First-principles data

MgBi2O6(100) slab [P42/mnm], 9.7 Å film by DFT (r2SCAN) → electron affinity 7.20 eV
SnPtS4 [C2/m] by PET-OMat-S (machine-learned potential) (remark: doubtful: it includes the strain energy of another functional's geometry) → ΔEf -0.37 eV/atom
Ni2GeSi [Pmm2], (110) surface, 11.4 Å film by DFT (PBE) → work function 4.65 eV
BaNa2S2 [P-3m1], Se-on-S substitution (SeS), 1 in 12 by PBE0@PBE → computed largest Eg near the Fermi energy 4.565 eV, computed gap between the highest occupied and lowest unoccupied levels 4.565 eV
delafossite YCuO2(11-20) slab [R-3m], 3.5 Å film by revPBE → computed VBM–CBM gap 2.53 eV; vs observed: bulk YCuO2 (phase not stated): optical gap = 3.5 eV
SnSiO4(010) slab [Cmmm], 12.8 Å film by PW91 → VBM depth below vacuum 7.25 eV
TiW4(100) slab [C2/m], 6.5 Å film by DFT (PBE) → N(E) within ~0.2 eV of EF 1.261 states/eV per atom
TiNbO4(010) slab [Cmmm], 6.8 Å film by SevenNet-0 (machine-learned potential) → surface energy γ 0.52 J m⁻²
Zr2WTiSe8 [P2/m] by rev-vdW-DF2 → ΔEf -1.00 eV/atom
Cd3SSe2 [P-3m1], P-on-S substitution (PS), 1 in 4 by DFT (r2SCAN) → cell parameter a 3.966 Å, cell length c 9.749 Å, average distance from the dopant site to its 6 nearest neighbors 2.717 Å, per-atom volume change ΔV/V0 0.046 %
SnBiSbTe4 [C2/m], neutral Bi-site vacancy (VBi), 42-atom cell, from the pure elements by r2SCAN+rVV10 (remark: doubtful: it includes the strain energy of another functional's geometry) → E_form 2.25 eV
Ti2NbN3(001) slab [Immm], 18.2 Å film by DFT (r2SCAN) → N(E) within ~0.2 eV of EF 0.407 states/eV per atom